Simulation summary

## IORb3 (Pm-3m)
r2SCAN+rVV10 results
density: 3.95 g/cm³
cohesive energy: 2.75 eV/atom

## Cs2InKP2 (Ibam)
HSE results
net magnetic moment: 0.00 μB/atom